HfOF2 (amorphous), reaction Hf(hfac)* + F* + Hhfac(g) → Hf(hfac)2* + HF(g) at a top Hf atom (originally bonded to 6 F), lateral cell area of 1.39 nm²; r²SCAN+rVV10 (remark: not checked against measurements; a state may be metastable; crowded by its periodic images; one site of one small amorphous model); reaction energy of the ligand's uptake -0.30 eV
(010) facet of YF3, reaction Y* + F* + Ga(NMe2)3(g) → Y(NMe2)* + GaF(NMe2)2(g) at a top Y atom (originally bonded to 8 F), lateral cell area of 1.66 nm²; rev-vdW-DF2//r²SCAN+rVV10 (remark: not checked against measurements); reaction energy of the ligand's uptake 0.73 eV
F-terminated bixbyite In2O3(111) (3.4 F nm⁻²), reaction InCl2* + F* + SiCl4(g) → InCl3* + SiFCl3(g) at a top In atom (originally bonded to 3 O and 3 F), lateral cell area of 1.78 nm²; rev-vdW-DF2//r²SCAN+rVV10 (remark: not checked against measurements; a state may be metastable); reaction energy of the ligand's uptake -0.76 eV
(01-12) facet of InF3, reaction InI* + F* + HI(g) → InI2* + HF(g) at a top In atom (originally bonded to 6 F), lateral cell area of 1.17 nm²; ωB97M-V//r²SCAN+rVV10 (remark: not checked against measurements; a state may be metastable); reaction energy of the ligand's uptake -0.01 eV
clean SnO2(110) (rutile), reaction Sn(CH3COO)3* + CH3COOH(g) → Sn(CH3COO)4* + H* (on O) at a top Sn atom (originally bonded to 5 O), lateral cell area of 1.29 nm²; RPBE//r²SCAN+rVV10 (remark: not checked against measurements; a state may be metastable; crowded by its periodic images; sensitive to the slab's thickness); reaction energy of the ligand's uptake 0.16 eV
adsorbate-free wurtzite ZnO(10-10), reaction ZnCl2* + en(g) → ZnCl2(en)* (en = ethylenediamine) at a top Zn atom (originally bonded to 3 O), lateral cell area of 1.34 nm²; ωB97M-V//r²SCAN+rVV10 (remark: not checked against measurements; a state may be metastable); reaction energy of the ligand's uptake -2.01 eV
clean amorphous HfO2 surface, reaction Hf(tfac)3* + Htfac(g) → Hf(tfac)4* + H* (on O) (tfac = trifluoroacetylacetonate) at a top Hf atom (originally bonded to 5 O), lateral cell area of 1.19 nm²; r²SCAN+rVV10 (remark: not checked against measurements; a state may be metastable; crowded by its periodic images; one patch of a glass that a learned potential made); reaction energy of the ligand's uptake -0.69 eV
fluorinated m-ZrO2(-111) with 18.0 F/nm², reaction ZrBr* + F* + SiBr4(g) → ZrBr2* + SiFBr3(g) at a top Zr atom (originally bonded to already come out onto the surface, 6.4 Å from its site, and has 6 F), reconstructed surface, 1.33 nm² cell; RPBE//r²SCAN+rVV10 (remark: not checked against measurements; a state may be metastable; the surface has many rebuilt forms, and lower ones may exist; the surface is metastable, as it has a lower form); reaction energy of the ligand's uptake -0.08 eV
GaF3(01-12) at its fivefold site, reaction Ga* + F* + Ga(NMe2)3(g) → Ga(NMe2)* + GaF(NMe2)2(g) at a top Ga atom (originally bonded to 5 F), lateral cell area of 2.01 nm²; rev-vdW-DF2//r²SCAN+rVV10 (remark: not checked against measurements; a state may be metastable; a structure isn't fully relaxed; its electronic state is in doubt); reaction energy of the ligand's uptake 0.55 eV
β-ZrF4(100) surface, reaction Zr* + F* + Hhfac(g) → Zr(hfac)* + HF(g) at a top Zr atom (originally bonded to 6 F), lateral cell area of 1.54 nm²; rev-vdW-DF2//r²SCAN+rVV10 (remark: not checked against measurements); reaction energy of the ligand's uptake -0.40 eV
amorphous HfF4, reaction Hf* + F* + C2H6(g) → Hf(C2H5)* + HF(g) at a top Hf atom (originally bonded to 6 F), 1.39 nm² cell; RPBE//r²SCAN+rVV10 (remark: not checked against measurements; one site of one small amorphous model); reaction energy of the ligand's uptake 2.36 eV
fluorinated β-Ga2O3(010), with 11.6 F per nm², reaction Ga* + NMe3(g) → Ga(NMe3)* at a top Ga atom (originally bonded to 3 F and 2 O), 1.37 nm² cell; RPBE//r²SCAN+rVV10 (remark: not checked against measurements; the surface is metastable, as it has a lower form); reaction energy of the ligand's uptake -0.60 eV
(10-14) facet of NiCl2, reaction Ni(SMe2)* + SMe2(g) → Ni(SMe2)2* at a top Ni atom (originally bonded to 5 Cl), lateral cell area of 1.44 nm²; rev-vdW-DF2//r²SCAN+rVV10 (remark: not checked against measurements); reaction energy of the ligand's uptake -0.65 eV
(110) facet of ZnF2, reaction Zn(Me2amd)* + F* + H(Me2amd)(g) → Zn(Me2amd)2* + HF(g) (Me2amd = N,N'-dimethylacetamidinate) at a top Zn atom (originally bonded to 5 F), lateral cell area of 1.65 nm²; ωB97M-V//r²SCAN+rVV10 (remark: not checked against measurements; a state may be metastable); reaction energy of the ligand's uptake 0.09 eV
β-ZrF4(100) surface, reaction Zr(C2H5)3* + F* + C2H6(g) → Zr(C2H5)4* + HF(g) at a top Zr atom (originally bonded to 6 F), lateral cell area of 1.54 nm²; RPBE//r²SCAN+rVV10 (remark: not checked against measurements); reaction energy of the ligand's uptake 3.70 eV
(01-12) surface of α-AlF3 at its pentacoordinate site, reaction Al(C2H5)* + F* + Zn(C2H5)2(g) → Al(C2H5)2* + ZnF(C2H5)(g) at a top Al atom (originally bonded to 5 F), lateral cell area of 1.92 nm²; HSE06-D3(BJ)//r²SCAN+rVV10 (remark: not checked against measurements; a state may be metastable); reaction energy of the ligand's uptake 2.58 eV
six-coordinated surface site of ScF3(100), reaction Sc(acac)2* + F* + Sn(acac)2(g) → Sc(acac)3* + SnF(acac)(g) at a top Sc atom (originally bonded to 6 F), lateral cell area of 1.62 nm²; RPBE//r²SCAN+rVV10 (remark: not checked against measurements; a state may be metastable; crowded by its periodic images); reaction energy of the ligand's uptake 2.04 eV
(0001) facet of LaF3, reaction La* + F* + H(Me2amd)(g) → La(Me2amd)* + HF(g) (Me2amd = N,N'-dimethylacetamidinate) at a top La atom (originally bonded to 9 F), lateral cell area of 1.33 nm²; rev-vdW-DF2//r²SCAN+rVV10 (remark: not checked against measurements); reaction energy of the ligand's uptake 0.93 eV
SiO2(101) (α-cristobalite) with 4.9 F nm⁻², reaction Si* + F* + H(Me2amd)(g) → Si(Me2amd)* + HF(g) (Me2amd = N,N'-dimethylacetamidinate) at a top Si atom (originally bonded to 3 O and 1 F), lateral cell area of 1.63 nm²; RPBE//r²SCAN+rVV10 (remark: not checked against measurements); reaction energy of the ligand's uptake 1.35 eV
(111) facet of CaF2, reaction Ca* + F* + HCl(g) → CaCl* + HF(g) at a top Ca atom (originally bonded to 7 F), lateral cell area of 1.52 nm²; HSE06-D3(BJ)//r²SCAN+rVV10 (remark: not checked against measurements); reaction energy of the ligand's uptake -0.33 eV
(111)-oriented bixbyite Y2O3 with a clean surface, reaction Y* + Htfac(g) → Y(tfac)* + H* (on O) (tfac = trifluoroacetylacetonate) at a top Y atom (originally bonded to 5 O), lateral cell area of 1.94 nm²; ωB97M-V//r²SCAN+rVV10 (remark: not checked against measurements; a state may be metastable); reaction energy of the ligand's uptake -3.69 eV
δ-phase ZnCl2(100), reaction Zn* + Cl* + Hacac(g) → Zn(acac)* + HCl(g) at a top Zn atom (originally bonded to 4 Cl), lateral cell area of 1.82 nm²; ωB97M-V//r²SCAN+rVV10 (remark: not checked against measurements); reaction energy of the ligand's uptake 0.23 eV
(110) facet of NiF2, reaction Ni(acac)* + F* + Hacac(g) → Ni(acac)2* + HF(g) at a top Ni atom (originally bonded to 5 F), lateral cell area of 1.20 nm²; rev-vdW-DF2//r²SCAN+rVV10 (remark: not checked against measurements; crowded by its periodic images); reaction energy of the ligand's uptake 0.38 eV
surface-fluorinated α-Al2O3(0001), 15.3 F nm⁻², reaction Al* + F* + Zn(C2H5)2(g) → Al(C2H5)* + ZnF(C2H5)(g) at a top Al atom (originally bonded to 3 O and 3 F), lateral cell area of 1.37 nm²; r²SCAN+rVV10 (remark: not checked against measurements); reaction energy of the ligand's uptake 1.95 eV